GLLB-SC predicts that Bi3 Li4 Sb1 Sr4 in I4mm, No. 107 (-0.75% uniaxial deformation along [100]) (remark: doubtful) has an electron band mass of 0.51 mₑ.
DFT-LDA predicts that C5 Fe1 O5 in C2/c, No. 15 (-2% isotropic strain within the (001) plane) (remark: doubtful) has an electron band mass of 5.23 mₑ.
r2SCAN+D3(BJ) gives C₆H₁₂Se₂ in P-1, No. 2 an electron band mass of 2.63 mₑ.
HSE06 hybrid DFT predicts that Ag1 Hf1 Sc1 Se4 in Imma, No. 74 has an electron band mass of 0.32 mₑ.
r2SCAN+D3(BJ) predicts that C₆H₈N₁₀O₁₀ in P-1, No. 2 (-0.5% isotropic strain within the (001) plane) has an electron band mass of 4.40 mₑ.
r2SCAN meta-GGA predicts that O6 Si2 Ti1 in C2, No. 5 (uniaxially strained by +3.6% along [010], zero transverse strain) (remark: doubtful) has an electron band mass of 5.03 mₑ.
r2SCAN+SOC predicts that hexagonal SrNiO3 in P63/mmc (+2.4% biaxial strain in the (11-20) plane, other dimensions held) (remark: doubtful) has an electron band mass of 1.47 mₑ.
r2SCAN meta-GGA predicts that Cu2 In1 S4 Sc1 in P222₁, No. 17 has an electron band mass of 0.33 mₑ.
HSE06+D3 predicts that α-WCl₆ (P = 3 GPa) (remark: doubtful) has an electron band mass of 0.94 mₑ.
HSE06 hybrid DFT predicts that Cs2CuAuCl2Br4 in I4/mmm (-1% uniaxial strain along [100]) (remark: doubtful) has an electron band mass of 0.55 mₑ.
r2SCAN meta-GGA gives Mo2 O8 Pb1 Sr1 in I-4, No. 82 an electron band mass of 1.72 mₑ.
TASK predicts that N3 Nb1 Sr3 in Cmcm, No. 63 (cell parameters taken from Ca₃NbN₃) has an electron band mass of 0.74 mₑ.
rVV10 gives CH₇N₇O₄ in Pc, No. 7 (remark: doubtful) an electron band mass of 5.91 mₑ.
GLLB-SC gives H2Ca2O3 in P-3m1 (-1.6% uniaxial strain along [11-20]) an electron band mass of 0.58 mₑ.
SOGGA11 gives C₄H₅N₃Se in P-1, No. 2 (cell parameters taken from C₄H₅N₃S) an electron band mass of 2.74 mₑ.
LAK predicts that chalcopyrite MgSiP2 in I-42d (-1.5% uniaxial strain along [110]) has an electron band mass of 0.36 mₑ.